In-Ga-O in the amorphous phase (In:Ga at. ratio 1:1), Ga atom (bonded to 4 O; 3.84 Å from the defect) at an O vacancy (charge 0; the missing O was bonded to 1 In and 2 Ga; nearest metals Ga at 1.7 Å, Ga at 1.7 Å, In at 2.5 Å, In at 2.9 Å and Ga at 3.2 Å) by HSE06 on r2SCAN geometries (remark: such values missed their lab check; a learned potential made the glass) -> quadrupole interaction constant C_Q of the ⁷¹Ga nucleus -9.1 MHz
amorphous phase of In-Ga-Zn-O with 1:3:2 cation stoichiometry, Ga atom (neighbours O at 1.82, 1.83 and 1.83 Å; H at 1.69 Å; nearest metal Zn at 2.98 Å; 1.69 Å from the defect) at an O vacancy holding two H (charge +2; as one H on metal and a hydroxyl; the missing O was bonded to 2 In, 1 Ga and 1 Zn; nearest metals Ga at 1.7 Å, In at 2.2 Å, Zn at 2.6 Å, In at 2.7 Å and Ga at 3.7 Å) by r2SCAN meta-GGA (remark: such values missed their lab check; a learned potential made the glass) -> quadrupole interaction constant C_Q of the ⁷¹Ga nucleus 16.3 MHz, quadrupolar asymmetry 0.35
In-Ga-O in the amorphous phase (In:Ga at. ratio 1:5), Ga atom (bonded to 5 O; 3.99 Å from the defect) at an O vacancy (charge 0; the missing O was bonded to 3 Ga; nearest metals Ga at 1.4 Å, Ga at 1.5 Å, Ga at 2.3 Å, Ga at 2.7 Å and Ga at 3.4 Å) by LAK on r2SCAN geometries (remark: such values missed their lab check; a learned potential made the glass; includes a lasting rearrangement of the glass) -> quadrupole interaction constant C_Q of the ⁷¹Ga nucleus -20.3 MHz
amorphous phase of In-Ga-Zn-O with 2:2:1 cation stoichiometry, Ga atom (bonded to 4 O; 3.71 Å from the defect) at interstitial H (charge -1; as H on metal; nearest metals In at 1.9 Å, In at 2.0 Å, Ga at 2.8 Å, Ga at 3.0 Å and In at 3.3 Å) by LAK on r2SCAN geometries (remark: such values missed their lab check; a learned potential made the glass; usually not the lowest form at this charge) -> quadrupole interaction constant C_Q of the ⁷¹Ga nucleus 20.2 MHz
In-Ga-O in the amorphous phase (In:Ga at. ratio 3:1), Ga atom (bonded to 5 O at 1.87 to 2.12 Å), pristine, quenched model 1 by HSE06 on r2SCAN geometries (remark: such values missed their lab check; a learned potential made the glass) -> quadrupole interaction constant C_Q of the ⁷¹Ga nucleus -14.5 MHz
amorphous phase of In-Ga-Zn-O with 3:2:1 cation stoichiometry, Ga atom (bonded to 5 O at 1.88 to 2.16 Å), pristine, quenched model 1 by r2SCAN meta-GGA (remark: such values missed their lab check; a learned potential made the glass) -> quadrupole interaction constant C_Q of the ⁷¹Ga nucleus -14.9 MHz, quadrupolar asymmetry 0.50
InGaZnO₄ (amorphous, low density, 4.75 g/cm³), Ga atom (bonded to 4 O at 1.83 to 1.89 Å), pristine, quenched model 4 by HSE06 on r2SCAN geometries (remark: such values missed their lab check; a learned potential made the glass) -> quadrupole interaction constant C_Q of the ⁷¹Ga nucleus 15.6 MHz
amorphous phase of In-Ga-Zn-O with 2:3:1 cation stoichiometry, Ga atom (bonded to 4 O at 1.78 to 1.87 Å), pristine, quenched model 1 by LAK on r2SCAN geometries (remark: such values missed their lab check; a learned potential made the glass) -> quadrupole interaction constant C_Q of the ⁷¹Ga nucleus -18.6 MHz
amorphous phase of In-Ga-Zn-O with 1:3:6 cation stoichiometry, Ga atom (bonded to 4 O at 1.76 to 1.96 Å), pristine, quenched model 1 by r2SCAN with semicore states (remark: such values missed their lab check; a learned potential made the glass) -> quadrupole interaction constant C_Q of the ⁷¹Ga nucleus -36.5 MHz
amorphous In-Ga-Zn oxide (In:Ga:Zn = 2:1:1), Ga atom (bonded to 4 O at 1.83 to 1.91 Å), defect-free, quenched sample 6 by LAK on r2SCAN geometries (remark: such values missed their lab check; a learned potential made the glass) -> quadrupole interaction constant C_Q of the ⁷¹Ga nucleus -15.4 MHz
amorphous phase of In-Ga-Zn-O with 2:1:2 cation stoichiometry, Ga atom (bonded to 4 O; 3.71 Å from the defect) at interstitial H (charge -1; as a hydroxyl; nearest metals Zn at 2.3 Å, Ga at 2.5 Å, Ga at 2.5 Å, Zn at 2.6 Å and Zn at 2.8 Å) by LAK on r2SCAN geometries (remark: such values missed their lab check; a learned potential made the glass; metals trap two of the electrons, and in HSE06 such forms are almost never as stable as charge +1) -> quadrupole interaction constant C_Q of the ⁷¹Ga nucleus -15.2 MHz
amorphous Ga2O3, Ga atom (bonded to 5 O; to 4 O without the defect; 2.41 Å from the defect) at interstitial H (charge +1; as a hydroxyl; nearest metals Ga at 2.4 Å, Ga at 2.5 Å, Ga at 2.8 Å, Ga at 3.3 Å and Ga at 3.3 Å) by HSE06 on r2SCAN geometries (remark: such values missed their lab check; a learned potential made the glass; includes a lasting rearrangement of the glass; the sign means little, as η is near 1) -> quadrupole interaction constant C_Q of the ⁷¹Ga nucleus -20.8 MHz
amorphous In-Ga-Zn oxide (In:Ga:Zn = 1:1:2), Ga atom (bonded to 4 O at 1.85 to 1.90 Å), defect-free, quenched sample 6 by r2SCAN with semicore states (remark: such values missed their lab check; a learned potential made the glass) -> quadrupole interaction constant C_Q of the ⁷¹Ga nucleus 34.8 MHz
amorphous Ga-Zn oxide (Ga:Zn = 2:1), Ga atom (bonded to 5 O; 2.75 Å from the defect) at interstitial H (charge +1; as a hydroxyl; nearest metals Ga at 2.4 Å, Zn at 2.5 Å, Zn at 2.5 Å, Ga at 2.7 Å and Ga at 2.8 Å) by r2SCAN meta-GGA (remark: such values missed their lab check; a learned potential made the glass) -> quadrupole interaction constant C_Q of the ⁷¹Ga nucleus -15.0 MHz, quadrupolar asymmetry 0.51
In-Ga-O in the amorphous phase (In:Ga at. ratio 1:2), Ga atom (bonded to 6 O at 1.89 to 2.07 Å), pristine, quenched model 2 by r2SCAN meta-GGA (remark: such values missed their lab check; a learned potential made the glass) -> quadrupole interaction constant C_Q of the ⁷¹Ga nucleus -16.1 MHz, quadrupolar asymmetry 0.77
amorphous phase of In-Ga-Zn-O with 5:1:6 cation stoichiometry, Ga atom (bonded to 4 O; 3.57 Å from the defect) at an O vacancy holding one H (charge -1; as H on metal; the missing O was bonded to 2 In and 2 Zn; nearest metals Zn at 2.0 Å, Zn at 2.1 Å, In at 2.1 Å, In at 2.3 Å and In at 3.7 Å) by r2SCAN meta-GGA (remark: such values missed their lab check; a learned potential made the glass; metals trap two of the electrons, and in HSE06 such forms are almost never as stable as charge +1; includes a lasting rearrangement of the glass) -> quadrupole interaction constant C_Q of the ⁷¹Ga nucleus 28.5 MHz, quadrupolar asymmetry 0.30
amorphous In-Ga-Zn oxide (In:Ga:Zn = 1:2:1), Ga atom (bonded to 4 O at 1.80 to 1.90 Å), defect-free, quenched sample 4 by LAK on r2SCAN geometries (remark: such values missed their lab check; a learned potential made the glass; the sign means little, as η is near 1) -> quadrupole interaction constant C_Q of the ⁷¹Ga nucleus 18.5 MHz
Ga-Zn-O in the amorphous phase (Ga:Zn at. ratio 1:5), Ga atom (bonded to 4 O at 1.81 to 1.91 Å), pristine, quenched model 1 by r2SCAN with semicore states (remark: such values missed their lab check; a learned potential made the glass) -> quadrupole interaction constant C_Q of the ⁷¹Ga nucleus 15.8 MHz
Ga-Zn-O in the amorphous phase (Ga:Zn at. ratio 1:1), Ga atom (bonded to 4 O at 1.83 to 1.87 Å) (the higher in coupling of 2 such), pristine, quenched model 2 by HSE06 on r2SCAN geometries (remark: such values missed their lab check; a learned potential made the glass; the sign means little, as η is near 1) -> quadrupole interaction constant C_Q of the ⁷¹Ga nucleus -6.8 MHz
amorphous phase of In-Ga-Zn-O with 4:1:1 cation stoichiometry, Ga atom (bonded to 4 O; to 5 O without the defect; 3.68 Å from the defect) at an O vacancy holding one H (charge -1; as H on metal; the missing O was bonded to 3 In and 1 Ga; nearest metals In at 2.2 Å, In at 2.2 Å, Ga at 2.6 Å, In at 2.9 Å and In at 3.0 Å) by LAK on r2SCAN geometries (remark: such values missed their lab check; a learned potential made the glass; metals trap two of the electrons, and in HSE06 such forms are almost never as stable as charge +1; includes a lasting rearrangement of the glass) -> quadrupole interaction constant C_Q of the ⁷¹Ga nucleus -14.5 MHz
amorphous phase of In-Ga-Zn-O with 3:1:2 cation stoichiometry, Ga atom (bonded to 4 O; 3.48 Å from the defect) at an O vacancy holding two H (charge +2; as one H on metal and a hydroxyl; the missing O was bonded to 1 In, 1 Ga and 2 Zn; nearest metals Zn at 1.7 Å, Ga at 2.0 Å, Zn at 2.1 Å, In at 3.0 Å and Ga at 3.4 Å) by r2SCAN meta-GGA (remark: such values missed their lab check; a learned potential made the glass; includes a lasting rearrangement of the glass) -> quadrupole interaction constant C_Q of the ⁷¹Ga nucleus 23.1 MHz, quadrupolar asymmetry 0.31
amorphous phase of In-Ga-Zn-O with 1:4:1 cation stoichiometry, Ga atom (bonded to 4 O at 1.81 to 1.94 Å), pristine, quenched model 2 by HSE06 on r2SCAN geometries (remark: such values missed their lab check; a learned potential made the glass) -> quadrupole interaction constant C_Q of the ⁷¹Ga nucleus -28.4 MHz